Computed values

When the short-circuited Ru(0001)/Pca2_1-HfO2(111)/Ru(0001) heterostructure (6 cation planes thick, hcp Ru strained to fit the film, abrupt single-domain model, polarization counted from cubic fluorite, polarized from bottom to top, with one O vacancy just under cation plane 3 from the bottom (by its place in the cubic fluorite), on a site that is fourfold in the bulk, one per 45 Å², neutral cell) is calculated with RPBE on r²SCAN+rVV10 geometries (remark: not checked against measurements), the uncorrected E_form per vacancy with μ set by O2 at 0 K is 5.59 eV.